Y4Au5In (P4/mmm), (110) slab, film 7.5 angstroms in thickness; HSE06 (remark: doubtful: it includes the strain energy of another functional's geometry); surface formation energy 0.94 J m-2
ScRh2Si2 (I4/mmm), (100) slab, film 5.9 angstroms in thickness; HSE06 (remark: doubtful: it includes the strain energy of another functional's geometry); surface formation energy 2.15 J m-2